Task: estimate the PBEsol result for the (100) surface plane of Pt2CuAl (space group I4/mmm) (thickness t = 9.9 Å).
Answer: surface formation energy 2.18 J m⁻²

Q: What does r2SCAN give for the (010) surface of RuNi5Al6 (space group Cmmm) (12.3 Å film)?
A: The surface formation energy is 1.84 J m⁻².

Task: estimate the HSE06 result for the (101) surface of Ta5Rh4Pd (space group P4/mmm) (11.2 Å film) (remark: doubtful: it includes the strain energy of another functional's geometry).
Answer: surface formation energy 2.75 J m⁻²

Q: What does PET-OMat-S (machine-learned potential) give for the (10-10) surface plane of Nb2V3Fe (space group P6_3/mmc) (thickness t = 12.9 Å)?
A: The surface formation energy is 2.56 J m⁻².

Task: estimate the HISS result for the (10-11) surface plane of ScCo6Ge6 (space group P6/mmm) (thickness t = 3.8 Å) (remark: doubtful: it includes the strain energy of another functional's geometry).
Answer: surface formation energy 1.88 J m⁻²

Q: What does MACE-MPA-0 (machine-learned potential) give for the (010) surface plane of Ca3Sc2HfAs6 (space group C2/m) (thickness t = 17.7 Å)?
A: The surface formation energy is 0.75 J m⁻².

Task: estimate the r2SCAN+D3(BJ)-ATM+SOC result for the (110) surface of Sc5Sb4S (space group I4/mmm) (11.4 Å film) (remark: doubtful: it includes the strain energy of another functional's geometry).
Answer: surface formation energy 0.63 J m⁻²

Q: What does HSE06 give for the (100) surface plane of Fe2Co2Ni (space group I4mm) (thickness t = 4.9 Å) (remark: doubtful: it includes the strain energy of another functional's geometry)?
A: The surface formation energy is 2.10 J m⁻².

Q: What does r2SCAN+D3(BJ)-ATM give for the (010) surface plane of Ca2PtAu (space group Amm2) (thickness t = 5.8 Å)?
A: The surface formation energy is 1.14 J m⁻².

Task: estimate the HSE06 result for the (11-20) surface plane of HfZr2MoC4 (space group R3m) (thickness t = 8.1 Å) (remark: doubtful: it includes the strain energy of another functional's geometry).
Answer: surface formation energy 3.19 J m⁻²

Q: What does r2SCAN give for the (010) surface of BaPtAuBiSb (space group P21/m) (7.2 Å film)?
A: The surface formation energy is 0.64 J m⁻².

Task: estimate the MACE-MPA-0 (machine-learned potential) result for the (001) surface plane of NdSbTe (space group P4/nmm) (thickness t = 9.2 Å).
Answer: surface formation energy 0.31 J m⁻²